First-principles data

We ran HSE06 hybrid DFT on Pd(Si) in SiO₂ glass (site average) (remark: this method failed its lab check; a learned potential made the glass; HSE06 spreads holes too much in silica) and found that its effective correlation energy U (charge 0) is 2.08 eV and its effective correlation energy U (charge -1) is 2.28 eV.